Calculated properties

Formula  System  Method  Remark  Magnetic moment of the Mo solute [μB]
Mo solute at the Cu Σ5(210)[001] STGB (fcc)  dopant on Cu site, 3.5 dopant atoms/nm²  PBEsol  the functionals differ on the solute's moment  0.00